{"formula": "Y₆As₂P₃Se", "sg": "C2/m, #12", "xc": "r²SCAN", "remark": "metallic, and in good metals electrons carry most of the heat", "bulk/shear modulus ratio": 1.42, "longitudinal speed of sound [km/s]": 5.81, "shear wave velocity [km/s]": 3.51, "Debye sound velocity vD [km/s]": 3.88, "Debye temperature θD [K]": 402, "κL,min [W/mK]": 0.87}
{"formula": "Cu3AsSeS3", "sg": "Cm", "xc": "r²SCAN", "bulk/shear modulus ratio": 2.35, "longitudinal speed of sound [km/s]": 5.01, "shear wave velocity [km/s]": 2.61, "Debye sound velocity vD [km/s]": 2.92, "Debye temperature θD [K]": 327, "κL,min [W/mK]": 0.80}